First-principles data

1. ZrCa₆Se₈ (space group Fm-3m, No. 225), neutral point defect Caᵢ, calculated in a cell of 30 atoms: TASK (remark: doubtful) net spin magnetisation per cell 2 Bohr magnetons
2. Pd₃Na₂O₄ (space group Immm, No. 71), neutral point defect Vac_Na, calculated in a cell of 36 atoms: OFR2 (remark: doubtful) net spin magnetisation per cell 0.294 Bohr magnetons, maximum atom-resolved spin moment 0.045 Bohr magnetons
3. GeSb₂Te₄ (GST-124) (space group R3m, No. 160), point defect Ti_Sb (site 1 of 2), 1 out of 8: SOGGA11 (remark: doubtful) net spin magnetisation per cell 0.097 Bohr magnetons, maximum atom-resolved spin moment 0.072 Bohr magnetons
4. NiFe₄CuO₈ (space group C2/m, No. 12), point defect Mn_Fe (4-fold site), dopant: Mn, 25%: mTASK net spin magnetisation per cell 22.09 Bohr magnetons, maximum atom-resolved spin moment 4.313 Bohr magnetons
5. TlKCl₂ (space group R-3m, No. 166), neutral point defect Hᵢ, calculated in a cell of 28 atoms: MS-PBEl net spin magnetisation per cell 1 Bohr magnetons
6. Cs4SSe (space group R-3m), P substituting for S, 1 in 4: PBEsol+SOC net spin magnetisation per cell 0.999 Bohr magnetons, maximum atom-resolved spin moment 0.316 Bohr magnetons, largest absolute orbital contribution to an atom's magnetic moment 0.001 Bohr magnetons
7. Rb3NaBe2F8 (space group P-3m1), Li substituting for Be, 25% Li: PBEsol net spin magnetisation per cell 1 Bohr magnetons, maximum atom-resolved spin moment 0.219 Bohr magnetons
8. WBa₂O₅ (space group Pnma, No. 62), point defect Li_W, 1 out of 4: r²SCAN net spin magnetisation per cell 1 Bohr magnetons, maximum atom-resolved spin moment 0.372 Bohr magnetons
9. cubic pyrochlore calcium pyrotantalate, point defect C_O (next to 4 Ca), 1 out of 28: r2SCAN+rVV10 net spin magnetisation per cell 2 Bohr magnetons, maximum atom-resolved spin moment 1.324 Bohr magnetons
10. delafossite copper(I) gallium oxide, point defect P_Cu, dopant: P, 14.3%: PBEsol+SOC (remark: doubtful: the moment doesn't fit the electron count, so bands are partly filled on this k-mesh) net spin magnetisation per cell 0.801 Bohr magnetons, maximum atom-resolved spin moment 0.147 Bohr magnetons, largest absolute orbital contribution to an atom's magnetic moment 0.003 Bohr magnetons
11. BaMnF₄ (barium manganese tetrafluoride) (space group Cmc2₁, No. 36), point defect Cr_Mn, 1 out of 4: PBEsol (remark: not the ground state) net spin magnetisation per cell 19 Bohr magnetons, maximum atom-resolved spin moment 4.301 Bohr magnetons
12. TaBiCa₂O₆ (space group R-3, No. 148), point defect Zr_Bi, 1 out of 4: AM05 (remark: doubtful) net spin magnetisation per cell 0.183 Bohr magnetons, maximum atom-resolved spin moment 0.026 Bohr magnetons
13. Ba2HgO2Br2 (space group C2/m), S substituting for Br, 1 in 8: PBEsol net spin magnetisation per cell 1 Bohr magnetons, maximum atom-resolved spin moment 0.617 Bohr magnetons
14. Ga2AlBN4 (space group P-42m), neutral N interstitial, 32-atom cell: r2SCAN+D4 net spin magnetisation per cell 1 Bohr magnetons, maximum atom-resolved spin moment 0.422 Bohr magnetons
15. Ag₂Ba₂SeTeF₂ (space group P4mm, No. 99), point defect Bi_Se, 1 out of 4: r2SCAN0 (remark: doubtful) net spin magnetisation per cell 1 Bohr magnetons
16. U₃BaK₄O₁₂ (space group Im-3m, No. 229), point defect Pu_U, 1 out of 6: PBEsol+SOC (remark: doubtful: the moment doesn't fit the electron count, so bands are partly filled on this k-mesh) net spin magnetisation per cell 1.547 Bohr magnetons, maximum atom-resolved spin moment 1.830 Bohr magnetons, largest absolute orbital contribution to an atom's magnetic moment 0.066 Bohr magnetons